Simulation summary

- TaNb$_{2}$VN$_{4}$(11$\bar{2}$0) surface (P$\bar{6}$m2), 5.8 Å thick: EV93 (remark: doubtful) D(E) averaged from about 0.2 eV below to about 0.2 eV above E$_{F}$ 0.519 states/eV per atom
- Pd$_{2}$Au$_{3}$In$_{2}$ (C2/m): vdW-DF-C09 D(E) averaged from about 0.2 eV below to about 0.2 eV above E$_{F}$ 0.300 states/eV per atom
- Co3CuAl4 (P4/mmm): LDA D(E) averaged from about 0.2 eV below to about 0.2 eV above E$_{F}$ 0.384 states/eV per atom
- CaScSe$_{2}$ (P4/nmm): HSE06 D(E) averaged from about 0.2 eV below to about 0.2 eV above E$_{F}$ 0.274 states/eV per atom
- Hf4Se (I-42d), (100) surface, 16.5 Å film: optB88-vdW D(E) averaged from about 0.2 eV below to about 0.2 eV above E$_{F}$ 0.679 states/eV per atom
- Au$_{5}$Zn$_{2}$Ga$_{2}$, film with its surfaces parallel to the (001) planes, with a thickness of about 10 Å, orientation given in the ordered crystal's own axes: LDA (remark: doubtful) D(E) averaged from about 0.2 eV below to about 0.2 eV above E$_{F}$ 0.248 states/eV per atom
- Mg$_{4}$Au$_{3}$As(10$\bar{1}$0) surface (R$\bar{3}$m), 4.0 Å thick: MS-B86bl D(E) averaged from about 0.2 eV below to about 0.2 eV above E$_{F}$ 0.277 states/eV per atom
- MgMnAu$_{2}$ (P4/mmm): r2SCAN D(E) averaged from about 0.2 eV below to about 0.2 eV above E$_{F}$ 0.349 states/eV per atom, mean carrier speed at the Fermi energy 9.224 10⁵ m/s, spin polarization near the Fermi level -25.18 %, maximum spin magnetic moment on a single atom 4.199 μB
- MgIn$_{6}$Sn$_{2}$ (P$\bar{3}$m1): HSE06 (remark: doubtful) D(E) averaged from about 0.2 eV below to about 0.2 eV above E$_{F}$ 0.348 states/eV per atom
- AuBi$_{2}$Sb(11$\bar{2}$0) surface (R$\bar{3}$m), 10.7 Å thick: HSE06 (remark: doubtful) D(E) averaged from about 0.2 eV below to about 0.2 eV above E$_{F}$ 0.334 states/eV per atom
- NbW3Mo (Fmm2), (010) surface, 6.7 Å film: PBEsol D(E) averaged from about 0.2 eV below to about 0.2 eV above E$_{F}$ 0.969 states/eV per atom
- LaOsGe$_{3}$(100) surface (I4mm), 4.4 Å thick: WC D(E) averaged from about 0.2 eV below to about 0.2 eV above E$_{F}$ 0.566 states/eV per atom
- Fe2CoNi4 (R3m), (11-20) surface, 3.7 Å film: r2SCAN D(E) averaged from about 0.2 eV below to about 0.2 eV above E$_{F}$ 0.792 states/eV per atom, spin polarization near the Fermi level -58.39 %, maximum spin magnetic moment on a single atom 3.183 μB
- In$_{5}$Al(010) surface (Cmmm), 13.2 Å thick: PBEsol (remark: doubtful) D(E) averaged from about 0.2 eV below to about 0.2 eV above E$_{F}$ 0.431 states/eV per atom
- Ag$_{3}$ZnIn$_{3}$(0001) surface (P6$_{3}$/mmc), 8.9 Å thick: HSE06 (remark: doubtful) D(E) averaged from about 0.2 eV below to about 0.2 eV above E$_{F}$ 0.291 states/eV per atom
- SrCuMnTe3 (P21/m), (001) surface, 9.0 Å film: HSE06 D(E) averaged from about 0.2 eV below to about 0.2 eV above E$_{F}$ 0.348 states/eV per atom, spin polarization near the Fermi level 80.17 %, maximum spin magnetic moment on a single atom 4.522 μB
- MgB$_{2}$, film with its surfaces parallel to the (10$\bar{1}$1) planes, about 11 Å thick, with scandium in place of the outermost magnesium: PBEsol D(E) averaged from about 0.2 eV below to about 0.2 eV above E$_{F}$ 0.246 states/eV per atom
- HfZr2TiN4 (P4mm): optB88-vdW D(E) averaged from about 0.2 eV below to about 0.2 eV above E$_{F}$ 0.375 states/eV per atom
- HfTa$_{2}$Nb$_{2}$(10$\bar{1}$1) surface (R$\bar{3}$m), 11.7 Å thick: HSE06 D(E) averaged from about 0.2 eV below to about 0.2 eV above E$_{F}$ 1.152 states/eV per atom
- MgV4AlC2 (P-6m2): LDA D(E) averaged from about 0.2 eV below to about 0.2 eV above E$_{F}$ 0.596 states/eV per atom
- PoSe$_{3}$(001) surface (Im$\bar{3}$m), 11.7 Å thick: WC (remark: doubtful) D(E) averaged from about 0.2 eV below to about 0.2 eV above E$_{F}$ 0.517 states/eV per atom
- Ge$_{9}$C (Imm2): HSE06 D(E) averaged from about 0.2 eV below to about 0.2 eV above E$_{F}$ 0.020 states/eV per atom
- NiAuZn$_{3}$(010) surface (P2$_{1}$/m), 7.3 Å thick: vdW-DF-C09 D(E) averaged from about 0.2 eV below to about 0.2 eV above E$_{F}$ 0.399 states/eV per atom
- La$_{3}$GeN, film with its surfaces parallel to the (100) planes, ~10 Å thick, indexed on the ordered crystal's axes, outermost La replaced by Lu: HSE06 D(E) averaged from about 0.2 eV below to about 0.2 eV above E$_{F}$ 0.494 states/eV per atom
- NbMo$_{5}$(010) surface (C2/m), 8.9 Å thick: r2SCAN+SOC (remark: doubtful) D(E) averaged from about 0.2 eV below to about 0.2 eV above E$_{F}$ 0.704 states/eV per atom
- Ti$_{3}$AgTe$_{6}$(11$\bar{2}$0) surface (R$\bar{3}$), 6.6 Å thick: PBEsol D(E) averaged from about 0.2 eV below to about 0.2 eV above E$_{F}$ 0.812 states/eV per atom
- MoReS$_{4}$ (C2/m), two-dimensional crystal, 2 layers thick: r2SCAN+D3(BJ) D(E) averaged from about 0.2 eV below to about 0.2 eV above E$_{F}$ 0.433 states/eV per atom
- Rh$_{4}$PdAl$_{5}$(110) surface (P4/mmm), 8.3 Å thick: rev-vdW-DF2 D(E) averaged from about 0.2 eV below to about 0.2 eV above E$_{F}$ 0.484 states/eV per atom
- FeCr$_{2}$Se$_{4}$ (C2/m): PBEsol D(E) averaged from about 0.2 eV below to about 0.2 eV above E$_{F}$ 0.634 states/eV per atom, spin polarization near the Fermi level 47.36 %, maximum spin magnetic moment on a single atom 2.729 μB [experiment: ordered moment 3.4 μB (monoclinic, for Fe, neutron diffraction)]
- SrMgAu$_{5}$(100) surface (I$\bar{4}$m2), 7.1 Å thick: mBEEF D(E) averaged from about 0.2 eV below to about 0.2 eV above E$_{F}$ 0.327 states/eV per atom
- Ca3Mg2Al (P4/mmm), (110) surface, 5.4 Å film: LDA D(E) averaged from about 0.2 eV below to about 0.2 eV above E$_{F}$ 1.075 states/eV per atom
- NaMoF6 (Fm-3m): optB88-vdW D(E) averaged from about 0.2 eV below to about 0.2 eV above E$_{F}$ 0.991 states/eV per atom, spin polarization near the Fermi level 100 %, maximum spin magnetic moment on a single atom 0.783 μB